We ran r2SCAN meta-GGA on a (111) slab of NiAl (nickel monoaluminide) [Pm$\bar{3}$m] (slab thickness 16.5 Å, surface cell 1×1, ions relaxed, plane spacing d = 0.83 Å at the cut, as-cut terminations Ni and Al, Ni side, Ni atom at depth 1.32 Å (outermost atom at 0)) and found that its outward relaxation relative to the bulk-terminated position is 0.07 Å, its lateral displacement relative to the bulk-terminated position is 0.00 Å, its Bader effective charge Q is -1.25 e and its nearest Ni–Al separation is 2.475 Å.

When substitutional P on the Si site paired with substitutional S on the O site ($\mathrm{P_{Si}}$–$\mathrm{S_{O}}$) in alpha-quartz silicon(IV) oxide (defect charge of +1) is calculated with r2SCAN meta-GGA, the net atomic charge from Bader analysis for one Si atom 3.3 Å from the center of the defect is 3.23 e, the net atomic charge from Bader analysis for one O atom 3.4 Å from the center of the defect is -1.61 e, the net atomic charge from Bader analysis for one O atom 3.5 Å from the center of the defect is -1.61 e, the ⟨q$_{Bader}$⟩ over 2 O atoms at 3.6 Å from the defect centre is -1.62 e, the net atomic charge from Bader analysis for one Si atom 3.6 Å from the center of the defect is 3.23 e and the ⟨q$_{Bader}$⟩ over 2 O atoms at 3.8 Å from the defect centre is -1.62 e.

We ran PBE0-D3(BJ)//ωB97X-D3(BJ) on the SiF$_2$⁻ + Cl dissociation channel of electron attachment to an isolated SiF$_2$Cl molecule (remark: not checked against measurements) and found that its thermodynamic threshold energy at 0 K is 2.35 eV.

We ran transition-state theory on HSE06-D3(BJ)//r2SCAN+rVV10 on the reaction [C4H8O]H* + HfCl4 → [C4H8O]HfCl3* + HCl at a full inhibitor layer of butanal (bound by butanal + H* → C4H9O*; 3.0 per nm²), less one molecule per cell, on hydroxylated ($\bar{1}$11) surface of monoclinic ZrO$_2$, with 4.5 bridging OH groups per nm² (10 Pa gas pressure, 1.33 nm² cell) (remark: not checked against measurements; an unconfirmed saddle; with estimated vibrations) and found that its common logarithm of the net per-site reaction rate in s⁻¹ at 150 °C, competition from other reactions ignored is -18.8, its common logarithm of the net per-site reaction rate in s⁻¹ at 250 °C, competition from other reactions ignored is -12.7 and its common logarithm of the net per-site reaction rate in s⁻¹ at 350 °C, competition from other reactions ignored is -8.6.

When the reaction Ru(EtCp)* + H2 → RuH* + EtCpH on β-Si3N4(0001) with 6.0 OH and 6.0 NH per nm², carrying the product of O-H* + Ru(EtCp)2 → O-Ru(EtCp)* + EtCpH (1.50 nm² surface unit cell) is calculated with rev-vdW-DF2//r2SCAN+rVV10 (remark: not checked against measurements; a structure isn't fully relaxed; the slab has a lower form), the overall reaction energy, separated reactants to separated products is 3.61 eV and the product desorption energy is 3.48 eV.

We ran PBEsol on HSE06 geometries on substitutional Y on the Al site ($\mathrm{Y_{Al}}$) in corundum (aluminum(III) oxide) (charge +1, spin 1/2, about C1 symmetry, nucleus: O with 4 Al at 1.87 to 2.01 Å, 2.49 Å from the atom with the most spin) (remark: the sign means little, as η is near 1) and found that its ¹⁷O nuclear quadrupole coupling e²Qq/h is 1.06 MHz.

When the reaction 3 RhF6(g) + 17/2 SiH3N(CH3)2(g) → Rh3Si4(s) + 9/2 SiF4(g) + 17/2 HN(CH3)2(g) + 17/2 H2(g) is calculated with r2SCAN+rVV10//rev-vdW-DF2 (remark: this method missed its lab check, putting depositions too far uphill), the ΔE$_{rxn}$ (electronic) is -50.51 eV, the reaction free energy ΔG(T = 200 °C, p$_i$ = 1 bar for each gas) is -55.38 eV, the reaction free energy ΔG(T = 300 °C, p$_i$ = 1 bar for each gas) is -56.44 eV and the reaction free energy ΔG(T = 400 °C, p$_i$ = 1 bar for each gas) is -57.50 eV.

We ran HSE06 hybrid DFT on a substitutional Pt atom ($\mathrm{Pt_{Si}}$) in c-elemental silicon (net magnetization 0 μB (q = 0), 1 μB (q = -1)) (remark: the spin is unsure; such values missed their lab check) and found that its relaxation energy in charge state 0, from the equilibrium geometry of charge state -1 is 0.14 eV, its Huang–Rhys factor S for relaxation in charge state 0 from the geometry of charge state -1 is 7.8, its effective phonon frequency ħΩ for charge state 0 in the 0/-1 configuration coordinate diagram is 18 meV, its relaxation energy in charge state -1, from the equilibrium geometry of charge state 0 is 0.14 eV, its Huang–Rhys factor S for relaxation in charge state -1 from the geometry of charge state 0 is 11 and its effective phonon frequency ħΩ for charge state -1 in the 0/-1 configuration coordinate diagram is 13 meV.

We ran r2SCAN+rVV10 on a short-circuited metal-ferroelectric-metal capacitor of P4mm BaTiO$_3$(001) with RuO$_2$-terminated SrRuO$_3$(001) as the metal (17 cation planes thick, ending in BaO, cubic perovskite SrRuO3 strained to fit the film, abrupt single-domain model, with Ca in place of all the outermost cations at its top interface, polarized toward the top interface, at the interface that the polarization points away from) (remark: not checked against measurements) and found that its vertical distance between the outermost film cations and the electrode's surface plane is 2.07 Å, its interface-plane rumpling on the electrode side is 0.09 Å, its areal Bader charge density of the nearer half of the electrode is -1.11 e/nm², its average atoms-in-molecules (AIM) charge q(O) of the film's outermost oxygen is -1.17 e and its maximum O–cation rumpling at the film's termination (positive for O outward) is 0.04 Å.

We ran HSE06 hybrid DFT on N on O's site next to N on O's site in monoclinic HfO2 [P21/c] (charge +2, spin 1, on the O site with 3 Hf at a mean 2.08 Å and the O site with 3 Hf at a mean 2.08 Å, about C1 symmetry, nucleus: Hf with 5 O at 2.01 to 2.16 Å and 2 N at 2.22 to 2.35 Å, 2.22 Å from the atom with the most spin) and found that its spin-up minus spin-down electron count in the atom's Voronoi cell is 0.078 electrons, its l = 1 component of the spin population in the atom's PAW sphere is 0.004 electrons and its d-orbital spin population in the atom's PAW sphere is 0.063 electrons.

When the reaction Ti(C2H5)CpCl2* → TiCpCl2* + C2H5* on Al-terminated γ-TiAl(110) is calculated with rev-vdW-DF2 (remark: the program warned about an electronic state; the barrier may be far too high, as the path may not begin at the reactant's lowest pose), the d(Ti–C) at the transition state for the bond being cleaved is 3.27 Å, the ν$_{imag}$ of the transition state (magnitude, slab frozen) is 158 1/cm, the total net Bader charge of the adsorbed species in the TS geometry is -0.70 e and the zero-point energy contribution to the forward activation barrier is 0.00 eV.

We ran HSE06 on r2SCAN geometries on Ge interstitial in a-Si$_3$N$_4$ (averaged over cells with only the lowest-energy site of each counted) (remark: not checked against measurements; a learned potential made the glass; the guest binds to a flaw of the glass in some cells; a charge between them is left out, as it didn't stay on the guest) and found that its transition level (4+/2+) above E$_v$ is 0.37 eV.